| compound | symmetry | case | functional | remark | result |
|---|---|---|---|---|---|
| regular Ge-Ge bond with an added H atom near the nitrided GeO2/Ge(001) interface | - | located in Ge, interface 2 at a distance of 1.1 Å | DFT-HSE06 | one site in one model; shallow levels aren't counted; the passivant doesn't stay bonded at the defect; the defect moves or rebonds away from this site; its depth differs with its charge | stable charge with the Fermi level at the VBM of Ge 1 e; stable charge with the Fermi level at the CBM of Ge -1 e |
| wurtzite GaN alloyed with Be and Zr at 4.17% and 4.17% of the cation sites, respectively | - | zero stress, one Ga44Be2Zr2N48 special quasirandom structure (SQS) | DFT-r2SCAN | not checked against measurements | lattice constant a 3.188 Å; lattice constant c 5.175 Å |
| bixbyite In2O3 | Ia-3, no. 206 | defect pair of zinc replacing indium and an indium vacancy (ZnIn–VIn), 6-fold O-coordinated In site (mean distance 2.18 Å) and 6-fold O-coordinated In site (mean distance 2.19 Å), total magnetic moment 2 μB for q = 0 and 1 μB for q = -1 | DFT-r2SCAN | such values missed their lab check | relaxation energy (charge 0, from the geometry of charge -1) 0.72 eV |
| bare Rh(111) | - | surface Rh atom (bonded to 9 Rh, and to Cl and Ti of the adsorbate; 0.1 Å above the adsorbate-free surface's top heavy atom; one of 2 alike) beside the adsorbed product of the step TiCl3* → TiCl2* + Cl* (earlier: TiCl4 dissociates at its bond to Cl), coverage 1.01 per nm² | r2SCAN+rVV10 | the product may have lower forms | shortest bond length Rh-Rh 2.64 Å; longest bond length Rh-Rh 2.74 Å; bond length Rh-Cl (to the adsorbate) 2.53 Å; bond length Rh-Ti (to the adsorbate) 2.97 Å |
| a-InGaO (In:Ga = 1:5) | - | O atom (bonded to 3 Ga; 2.98 Å from the defect) at an O vacancy holding one H (charge +1; as H on metal; the missing O was bonded to 3 Ga; nearest metals Ga at 2.0 Å, Ga at 2.1 Å, Ga at 2.2 Å, In at 3.5 Å and In at 3.7 Å) | DFT-r2SCAN | not checked against measurements; a learned potential made the glass; without the cell's charged background, about 0.2 eV higher per unit of positive charge; with the core hole its sign may differ | initial-state O 1s binding-energy shift (relative to its element's mean in the defect-free film) 0.12 eV; initial-state O 1s binding-energy shift (relative to the same atom without the defect) -0.03 eV |
| alpha-quartz SiO2 | P3221, no. 154 | defect pair of phosphorus replacing silicon and phosphorus replacing silicon (PSi–PSi), overall spin moment 1 μB when the defect charge is -1, 0 μB when it is -2, metastable arrangement when it is -1 | DFT-HSE06 | one charge is never the lowest (negative U); one vibration describes it poorly; such barriers missed their lab check, and real ones can be far lower | classical capture barrier from the configuration-coordinate curves (electron capture at charge -1) 0.09 eV; Marcus capture barrier (electron capture at charge -1) 0.02 eV; Marcus capture barrier (hole capture at charge -2) 2.02 eV |
| monoclinic HfO2 | - | defect pair of strontium replacing hafnium and an oxygen vacancy (SrHf–VO), charge -2, on the O site with 3 Hf at 2.04 to 2.14 Å, atom: Hf with 6 O at 2.07 to 2.38 Å, 2.0 Å from the defect | HSE06 ΔSCF on r2SCAN geometries | such values missed their lab check, which had only other elements; the frozen core may make Hf's shifts 10 to 20% too large | core-level Hf 4f binding-energy shift (relative to the perfect crystal) -1.15 eV |
| single zirconium atom on the (211) face of tungsten | - | - | r2SCAN+rVV10 | this method missed its lab check on barriers; the program warned about an electronic state; the slab's magnetism may be an artefact | hopping diffusion barrier in the easiest direction 0.564 eV; hopping diffusion barrier in the second easiest direction 2.795 eV; barrier for exchange with a surface atom 2.361 eV |